When a neutral hafnium vacancy (site 2 of 4) in ordered HfS0.25Se1.5Te0.25 (P3m1) (36-atom cell, from the pure elements) is calculated with r2SCAN+SOC (remark: doubtful: it includes the strain energy of another functional's geometry), the ΔEf is 8.18 eV.
We ran DFT (PBEsol) on the neutral tantalum self-interstitial in TaNbSi3C5 (P3m1) (40-atom cell, from the pure elements) and found that its ΔEf is 3.54 eV.
We ran HSE06 hybrid DFT on a neutral Tl vacancy in RbTlClBr (P4/mmm) (32-atom cell, from the pure elements) (remark: doubtful: it includes the strain energy of another functional's geometry) and found that its ΔEf is 2.59 eV.
We ran r2SCAN-L on a neutral Ga vacancy (next to 2 As and 2 Sb) in Ga4PAs2Sb (Amm2) (32-atom cell, from the pure elements) (remark: doubtful: it includes the strain energy of another functional's geometry) and found that its ΔEf is 1.85 eV.
When a neutral La vacancy (site 1 of 2) in La3ZnO6 (Cmc21) (40-atom cell, from the pure elements) is calculated with DFT (PBEsol) (remark: doubtful: a reported test of magnetic order or of stability may not show what is said of it), the ΔEf is 12.75 eV.
We ran DFT (PBEsol) on a neutral platinum antisite on the silver site (8-fold site) in Ag3PtF7 (Cm) (33-atom cell, from the pure elements) and found that its ΔEf is 2.69 eV.
We ran HSE06 hybrid DFT on a neutral Ga vacancy (next to 3 As and 1 Sb) in In2Ga4As5Sb (C2) (24-atom cell, from the pure elements) (remark: doubtful: it includes the strain energy of another functional's geometry) and found that its ΔEf is 2.97 eV.
We ran r2SCAN meta-GGA on neutral hydrogen in an interstitial position in Mg2Sc3Ag (P4/mmm) (24-atom cell, from the pure elements) and found that its ΔEf is -0.40 eV.
We ran DFT (PBEsol) on a neutral silicon antisite on the iridium site in ThIrSi3 (I4mm) (under -2% of biaxial strain in the (001) plane (on the ordered crystal's own axes), 25-atom cell, from the pure elements) and found that its ΔEf is 3.80 eV.
When neutral oxygen in an interstitial position in Mg5AgZn2 (Fmmm) (32-atom cell, from the pure elements) is calculated with DFT-LDA (remark: doubtful: it includes the strain energy of another functional's geometry), the ΔEf is -4.30 eV.
When a neutral Co-on-Si antisite (next to 5 Co, 2 Fe and 6 Si) in FeCo3Si4 (R3) (32-atom cell, from the pure elements) is calculated with r2SCAN+rVV10 (remark: doubtful: it includes the strain energy of another functional's geometry), the ΔEf is 1.24 eV.
When the neutral strontium self-interstitial in Ba5Sr4 (I4/mmm) (27-atom cell, Ba-rich) is calculated with PET-MAD-S 1.6 (machine-learned potential), the ΔEf is 1.98 eV.
We ran HSE06 hybrid DFT on neutral oxygen in an interstitial position in NiCu5In2 (P4/mmm) (32-atom cell, from the pure elements) (remark: doubtful: it includes the strain energy of another functional's geometry) and found that its ΔEf is 0.08 eV.
We ran DFT (PBEsol) on a neutral Ti-on-Al antisite in TiAlN (I-4m2) (30-atom cell, from the pure elements) and found that its ΔEf is -1.94 eV.
We ran SevenNet-0 (machine-learned potential) on a neutral W vacancy (site 2 of 2) in WIr2Rh (Amm2) (32-atom cell, from the pure elements) and found that its ΔEf is 3.26 eV.
We ran r2SCAN+D3(BJ)-ATM on neutral copper in an interstitial position in CdZn5SeTe5 (P3m1) (36-atom cell, from the pure elements) and found that its ΔEf is 2.54 eV.
When neutral hydrogen in an interstitial position in ordered Mg0.25Cd0.5Zn0.25Se (Pm) (32-atom cell, from the pure elements) is calculated with r2SCAN meta-GGA, the ΔEf is 1.84 eV.
When the neutral mercury self-interstitial in ordered Cd0.2Hg0.6Zn0.2S (Cm) (30-atom cell, from the pure elements) is calculated with r2SCAN+D3(BJ)-ATM, the ΔEf is 1.53 eV.
When a neutral aluminum vacancy (site 2 of 2) in ZnAl2Se3Te (P1) (35-atom cell, from the pure elements) is calculated with MACE-MPA-0 (machine-learned potential), the ΔEf is 3.71 eV.
We ran DFT (PBEsol) on a neutral Se vacancy (site 2 of 2) in a sheet of Zr3S2Se4 (27-atom cell, from the pure elements) (remark: doubtful) and found that its ΔEf is 2.52 eV.
When a neutral selenium vacancy (3-fold site) in orthorhombic Ga2Se3 (45-atom cell, Se-rich) is calculated with DFT (PBEsol), the ΔEf is 2.66 eV.
When neutral boron in an interstitial position in Ba3Au2In7 (C2/m) (36-atom cell, from the pure elements) is calculated with HSE06 hybrid DFT (remark: doubtful: it includes the strain energy of another functional's geometry), the ΔEf is 2.69 eV.
We ran r2SCAN meta-GGA on a neutral H interstitial in CsClF6 (R-3) (24-atom cell, from the pure elements) and found that its ΔEf is -2.18 eV.
We ran DFT (PBEsol) on the neutral tellurium self-interstitial in ordered GeSe0.25Te0.75 (Cm) (24-atom cell, from the pure elements) and found that its ΔEf is 2.64 eV.